First-principles data

HBr on clean Pt(111), coverage 0.94 per nm², reacted: split into Br (on Pt) and H (on Pt), 1 Br-H bond opened
functional: vdW-DF2
shortest adsorbate–surface H–Pt distance: 1.56 Å